| crystal | symmetry | case | functional | E$_{surf}$ [J/m^2] |
|---|---|---|---|---|
| half-Heusler titanium cobalt antimonide(110) | F$\bar{4}$3m | top layer TiCoSb, then TiCoSb | r²SCAN | 1.9 |
| HfBa$_4$O$_6$(01$\bar{1}$2) | R$\bar{3}$c | top layer a half layer of Ba, then O | r²SCAN | 0.9 |
| LiCa$_2$C$_3$H(100) | P4/mbm | top layer Ca, then C | r²SCAN | 1.4 |
| Pd$_4$CaSr$_2$Sb$_3$(112) | P$\bar{4}$m2 | top layer Sb, then Pd | r²SCAN | 0.7 |
| SrAl2SiS6 | C2/c | (131) surface, ending in S over Sr | r2SCAN+rVV10 | 0.6 |
| GdTe$_2$ (gadolinium ditelluride) | P4/nmm | (100) face, top layer a half layer of GdTe$_2$, then GdTe$_2$ | r2SCAN+rVV10 | 0.7 |
| PdMnSi(20$\bar{2}$1) | P$\bar{6}$2m | top layer a half layer of Pd, then MnSi, pattern: 1 of 2 that end so | r²SCAN | 1.5 |
| Sn5Se7 | C2/m | (010) surface, ending in Sn5Se7 over Sn5Se7 | r2SCAN+rVV10 | 0.4 |